Calculated properties

* initially unpassivated GaAs(110) with bromine adsorbed to an areal density of 8.9 atoms/nm², removal of one surface atom as AsBr3(g), 1.35 nm² cell: RPBE//r2SCAN+rVV10 (remark: not checked against measurements; a rebuilt layer, which a real surface needn't reach; an upper bound) removal energy at the easiest site found, with any ligands taken from the surface 2.43 eV
* initially clean Si(100)-p(2×2) with buckled dimers after adsorption of 13.5 S atoms per nm², removal of one surface atom as Si(g), 1.18 nm² cell: rev-vdW-DF2//r2SCAN+rVV10 (remark: not checked against measurements; a rebuilt layer, which a real surface needn't reach; an upper bound) removal energy at the easiest site found, with any ligands taken from the surface 7.14 eV
* initially unpassivated InP(110) with chlorine adsorbed to an areal density of 10.9 atoms/nm², removal of one surface atom as InCl3(g), 1.47 nm² cell: r2SCAN+rVV10 (remark: not checked against measurements; a rebuilt layer, which a real surface needn't reach; an upper bound) removal energy at the easiest site found, with any ligands taken from the surface 2.47 eV
* initially bare ZrN(100), after replacing 1.2 N per nm² by 2 O each, removal of one surface atom as NO(g), 0.84 nm² cell: rev-vdW-DF2//r2SCAN+rVV10 (remark: not checked against measurements; an upper bound) removal energy at the easiest site found, with any ligands taken from the surface 8.23 eV
* Ge(111), H-capped at every top Ge atom, with F in place of 2.4 H per nm², removal of one surface atom as GeF2(g), 1.25 nm² cell: r2SCAN+rVV10 (remark: not checked against measurements; an upper bound) removal energy at the easiest site found, with any ligands taken from the surface 4.14 eV
* bare SrO-terminated tetragonal SrTiO3(001) after adsorption of 5.0 HCl per nm², removal of one surface atom as SrCl2(g), 1.21 nm² cell: HSE06//r2SCAN+rVV10 (remark: not checked against measurements; a rebuilt layer, which a real surface needn't reach; an upper bound) removal energy at the easiest site found, with any ligands taken from the surface 3.34 eV
* rearranged form of fluorinated hexagonal La2O3(0001), with F, after adsorbing 0.8 HF per nm², removal of one surface atom as LaF3(g), 1.20 nm² cell: r2SCAN+rVV10 (remark: not checked against measurements; a rebuilt layer, which a real surface needn't reach; an upper bound) removal energy at the easiest site found, with any ligands taken from the surface 6.80 eV
* fully H-passivated 4H-SiC(000-1) surface, with one H bonded to every outermost C atom, removal of one surface atom as Si(g), 0.98 nm² cell: HSE06//r2SCAN+rVV10 (remark: not checked against measurements; an upper bound; on the hexagonally stacked one of this polytype's two terraces) removal energy at the easiest site found, with any ligands taken from the surface 12.65 eV
* Si0.5Ge0.5(100)-(2×1), with one H on each dimer atom, after adsorbing 6.5 O per nm², removal of one surface atom as SiH2(g), 1.23 nm² cell: rev-vdW-DF2//r2SCAN+rVV10 (remark: not checked against measurements; a rebuilt layer, which a real surface needn't reach; an upper bound; one random arrangement of the alloy) removal energy at the easiest site found, with any ligands taken from the surface 4.31 eV
* diamond(111), with one H on each top C atom, after replacing 4.6 H per nm² by F, removal of one surface atom as CF2(g), 0.88 nm² cell: r2SCAN+rVV10 (remark: not checked against measurements; an upper bound) removal energy at the easiest site found, with any ligands taken from the surface 9.52 eV
* H adsorbed on clean Au(100), coverage 23.8 nm⁻², removal of one surface atom as AuH2(g), 1.34 nm² cell: RPBE//r2SCAN+rVV10 (remark: not checked against measurements; a rebuilt layer, which a real surface needn't reach; an upper bound) removal energy at the easiest site found, with any ligands taken from the surface 1.56 eV
* initially bare m-ZrO2(-111) after adsorption of 5.3 HBr/nm², removal of one surface atom as ZrBr4(g), 1.33 nm² cell: r2SCAN+rVV10 (remark: not checked against measurements; a rebuilt layer, which a real surface needn't reach; an upper bound) removal energy at the easiest site found, with any ligands taken from the surface 6.29 eV